Formula; Space group; Theory; Result
monoclinic Y₆AsP₂S₃; C2/m; r2SCAN; "N_4d(EF) of Y in states/(eV·Y atom) 0.52; N_4s(EF) of As in states/(eV·As atom) 0.004; N_4p(EF) of As in states/(eV·As atom) 0.089; N_3p(EF) of P in states/(eV·P atom) 0.069; N_3p(EF) of S in states/(eV·S atom) 0.071"
hexagonal Ti₄InGaN₂; P6̄m2; r2SCAN; "Ti 3d PDOS per atom integrated over occupied states 2.7; barycentre of the filled part of the Ti 3d band referenced to the Fermi energy -2.57 eV; In 5s PDOS per atom integrated over occupied states 1.1; barycentre of the filled part of the In 5s band referenced to the Fermi energy -6.05 eV; In 5p PDOS per atom integrated over occupied states 2.3; barycentre of the filled part of the In 5p band referenced to the Fermi energy -3.42 eV"